N incorporated on the O sublattice in lanthanum yttriate (LaYO3) [P6/mmm] (substituted fraction x = 1/18) was studied in DFT-HSE06, where its computed maximum gap around the Fermi energy equals 2.597 eV, its computed gap between the highest occupied and lowest unoccupied levels equals 2.597 eV, its total magnetization of the cell equals 1 μ_B and its maximum local spin moment equals 0.771 μ_B.
Cu incorporated on the Ni sublattice (4-fold site) in Ga2Ni4La2Ca [C2/m] (substituted fraction x = 1/12) was studied in MACE-MPA-0 (machine-learned potential), where its ΔE_sub equals 0.36 eV.
The (001) facet of Sn4Rh [I41/acd] (17.4 Å thick layer) was studied in HISS (remark: doubtful: it includes the strain energy of another functional's geometry), where its surface formation energy equals 0.59 J/m2.
Within r2SCAN+rVV10, the (101) facet of In2Ni4Sr [I4/mcm] (13.8 Å thick layer) is found to have an electronic density of states near the Fermi level (within about 0.2 eV) of 0.830 states/eV per atom.
The (010) surface of MgLa2Co2 [Immm] (11.4 Å film) was studied in AM05, where its electronic density of states near the Fermi level (within about 0.2 eV) equals 0.912 states/eV per atom.
Within DFT-PBEsol, the (111) facet of vacancy-ordered double perovskite cesium hexachlorotellurate (12.0 Å thick layer) is found to have a surface formation energy of 0.06 J/m2.
Cs2Li3Br5 [C2/m] was studied in DFT-HSE06, where its average distance from Li to its 4 nearest neighbors equals 2.634 Å.
Ga incorporated on the Cu sublattice (site 1 of 2) in tetragonal Cu3AsS4 (substituted fraction x = 1/12) was studied in vdW-DF2, where its electronic density of states near the Fermi level (within about 0.4 eV) equals 0.296 states/eV per atom.
BaIrO3 [P63mc] was studied in DFT-PBEsol, where its electronic density of states near the Fermi level (within about 0.2 eV) equals 0.516 states/eV per atom.
Zn2CaNa2O4 [C2/m] was studied in HISS, where its computed maximum gap around the Fermi energy equals 4.277 eV and its computed gap between the highest occupied and lowest unoccupied levels equals 4.277 eV.
Within N12-SX, the (100) facet of magnesium selenate (MgSeO4) [I-4] (13.5 Å thick layer) (remark: doubtful: it includes the strain energy of another functional's geometry) is found to have a surface formation energy of 0.43 J/m2.
Within DFT-HSE06, a neutral Sc vacancy in ScAsSe [I4/mmm] (30-atom cell, from the pure elements) (remark: doubtful: it includes the strain energy of another functional's geometry) is found to have an energy of formation of 6.11 eV.
The (11-20) facet of VScO3 [R-3] (10.3 Å thick layer) was studied in DFT-HSE06, where its VBM depth below vacuum equals 4.25 eV.
Within BEEF-vdW, the (100) facet of Zn2Ni6Pt [C2/m] (15.1 Å thick layer) is found to have an electronic density of states near the Fermi level (within about 0.2 eV) of 1.176 states/eV per atom, a near-EF spin polarization of -61.71 % and a maximum local spin moment of 0.659 μ_B.
Within DFT-r2SCAN, the (010) facet of Y5LaAs6 [C2/m] (18.5 Å thick layer) is found to have a mean nearest-neighbour distance of 2.880 Å, an extent of the slab's atomic coordinates along the surface normal of 16.86 Å and a minimum distance between any two atoms of 2.792 Å.
SrRhZn [P4/nmm] was studied in DFT-HSE06, where its electronic density of states near the Fermi level (within about 0.2 eV) equals 0.333 states/eV per atom.